MS2 predicts that Hf2ZrTiO8 (Cmm2, no. 35) (uniaxially strained by -2% along [100]) (remark: doubtful) has a conduction-band effective mass of 1.56 m_0. PBE gives LuScTa2Se8 (Cm) (-3% biaxial strain in the (010) plane) a conduction-band effective mass of 0.38 m_0. PBE gives BaSrHf2O6 (P4/mmm) (+2% uniaxial strain along [110]) (remark: doubtful: the cells may differ in a second way, such as a distortion that only some of them made, so their differences needn't come from the stated change) a conduction-band effective mass of 0.50 m_0. PBEsol gives SnSiO4 (P2_1, no. 4) ((010) plane strained biaxially by +1%) a conduction-band effective mass of 0.54 m_0.